Computed values

| Crystal | Space group | Case | Method | Work function [eV] |
|---|---|---|---|---|
| Pt₈Ir (1 1 0) | I4/mmm, no. 139 | slab thickness = 11.7 Å | HISS | 5.8 |
| Zr₂O | - | slab cut parallel to the (010) plane, t ≈ 8 Å, outermost Zr atoms replaced with Hf | PBEsol+U | 4.0 |
| Co₄TiGe₆ | - | slab cut parallel to the (100) plane, ca. 9 Å thick, in the ordered crystal's own setting, outermost Co sites occupied by Ir | GGA-PBEsol | 4.9 |
| WIrRh | - | (010) film, about 9 Å thick (on the ordered crystal's own axes), with Co for the outermost Ir | GGA-PBEsol | 4.9 |